When orthorhombic La2Se2HI [No. 25] (-1% (100) biaxial strain) is calculated with optB88-vdW (remark: doubtful: the gap is so narrow that the bands may be crossed or inverted), the theoretical direct band gap is 0.457 eV.

When tetragonal ordered Sn0.2Si0.8C [No. 119] (+3.38% shear, axes [110] and [001]) is calculated with RPBE, the theoretical direct band gap is 1.269 eV.

When tetragonal KHF2 [No. 140] is calculated with HSE06@PBE, the theoretical direct band gap is 9.798 eV.

We ran GW (G₀W₀@PBEsol) on rhombohedral ordered InGa0.5Al0.5O3 [No. 146] and found that its theoretical direct band gap is 3.970 eV.